Computed values

- In3AlAs4 (space group P-43m), Ir on In's site, an ordered alloy: r2SCAN+rVV10 with HSE06 band edges (remark: a charge may not be stable) highest stable charge 2 e, lowest stable charge -1 e
- polar Pca2₁ Hf₀.₅Zr₀.₅O₂ with cation-site fractions of 6.25% Ge and 6.25% Ti, at zero stress, one Hf₁₄Zr₁₄Ge₂Ti₂O₆₄ SQS realization, spatially uniform switching, roles of polar and spacer layers exchanged: DFT-LDA (remark: not checked against measurements) energy of the reversed state relative to the start, with the dopants left in place 0.9 meV per formula unit, spontaneous polarization (half the charge switched along c) 46.9 μC/cm²
- amorphous indium gallium zinc oxide with an atomic ratio of In:Ga:Zn = 3:2:1, O atom (bonded to 2 In and 1 Ga; 2.73 Å from the defect) at an O vacancy holding two H (charge 0; as two H on metals; the missing O was bonded to 2 In and 2 Ga; nearest metals Ga at 1.6 Å, Ga at 1.9 Å, In at 2.9 Å, In at 3.4 Å and In at 3.5 Å): r2SCAN meta-GGA (remark: such values missed their lab check; a learned potential made the glass; includes a lasting rearrangement of the glass) quadrupole coupling C_Q of ¹⁷O 6.24 MHz, field-gradient asymmetry η 0.27
- Cl–Si(100)(2×1) with one Si–Cl bond per dimer atom, surface Si atom (bonded to 3 Si, and to Si of the adsorbate; 1.9 Å below the adsorbate-free surface's top heavy atom) beside reacted SiCl2 (turned into Cl3Si (with Cl from the slab, on Si)), adsorption density 0.85 nm⁻²: r2SCAN on r2SCAN+rVV10 geometries (remark: other products may be lower) Bader charge of Si (ground state) 0.07 e, Bader charge of Si (with the core hole, counting its charge) -1.42 e
- a-Ga₂O₃, Ga atom (bonded to 4 O; to 5 O without the defect; 3.62 Å from the defect) at interstitial H (charge -1; as H on metal; nearest metals Ga at 1.6 Å, Ga at 1.8 Å, Ga at 3.3 Å, Ga at 3.3 Å and Ga at 3.4 Å): HSE06 on r2SCAN geometries (remark: such values missed their lab check; a learned potential made the glass; usually not the lowest form at this charge) quadrupole coupling C_Q of ⁷¹Ga -25.2 MHz
- gas-phase proton-transfer reaction Pt(CH₂CHCH₂)₂ + HI → Pt(CH₂CHCH₂)I + CH₃CHCH₂: ωB97M-V//ωB97X-D3(BJ) Eckart tunneling factor at the highest transition state (100 °C) 1, Eckart tunneling factor at the highest transition state (200 °C) 1, Eckart tunneling factor at the highest transition state (300 °C) 1, Eckart tunneling factor at the highest transition state (400 °C) 1
- α-Al₂O₃ (11̄02) surface without adsorbates, etch step CHF3(g) → CHF2 (on 1 Al and 1 O) + F (on 1 Al) (CHF3 breaking its C-F bond), in-plane cell area of 1.22 nm²: transition-state theory on HSE06-D3(BJ)//r2SCAN+rVV10 (remark: not checked against measurements) log10 of the rate of crossing the barrier in s⁻¹ (from the gas at 1 Torr, per free site, 25 °C) -15.3, log10 of the rate of crossing the barrier in s⁻¹ (from the gas at 1 Torr, per free site, 250 °C) -8.3, log10 of the rate of crossing the barrier in s⁻¹ (from the gas at 1 Torr, per free site, 600 °C) -4.3, log10 of the rate constant of crossing the barrier in s⁻¹ (from the adsorbed state, 25 °C) -13.7, log10 of the rate constant of crossing the barrier in s⁻¹ (from the adsorbed state, 250 °C) -2.4, log10 of the rate constant of crossing the barrier in s⁻¹ (from the adsorbed state, 600 °C) 3.7
- InGaZnO4 (space group P2/m), Mg on Zn's site next to a vacancy of Zn, with its cations ordered, net spin 1 μB at charge +1 and 0 μB at charge 0: HISS (remark: one charge is never the lowest (negative U); such values missed their lab check) vertical emission energy if radiative (electron capture at charge +1) 0.49 eV, vertical photoionization energy (electron release from charge 0) 3.78 eV, vertical emission energy if radiative (hole capture at charge 0) 0.26 eV, vertical photoionization energy (hole release from charge +1) 3.56 eV